DFT results

- HfCl₄ + SiCl₃ → HfCl₃ + SiCl₄ (abstraction, gas phase): ωB97X-D3(BJ) Hirshfeld charge q(Hf) in the first product 0.57 e, length of the newly formed Si–Cl bond in the second product 2.02 Å, Si-Cl Mayer BO (bond formed, product 2) 1.25, Hirshfeld charge at the Si center of the second product 0.34 e
- HfF₄ + CH₃ → HfF₃ + CH₃F (abstraction, gas phase): ωB97X-D3(BJ) Hirshfeld charge q(Hf) in the first product 0.85 e, length of the newly formed C–F bond in the second product 1.39 Å, C-F Mayer BO (bond formed, product 2) 0.86, Hirshfeld charge at the C center of the second product -0.01 e
- HfF₄ + SiH₃ → HfF₃ + SiH₃F (abstraction, gas phase): ωB97X-D3(BJ) Hirshfeld charge q(Hf) in the first product 0.85 e, length of the newly formed Si–F bond in the second product 1.61 Å, Si-F Mayer BO (bond formed, product 2) 1.06, Hirshfeld charge at the Si center of the second product 0.43 e
- abstraction reaction HfF₄ + H → HfF₃ + HF in the gas phase: ωB97X-D3(BJ) Hirshfeld charge q(Hf) in the first product 0.85 e, length of the newly formed H–F bond in the second product 0.93 Å, H-F Mayer BO (bond formed, product 2) 0.97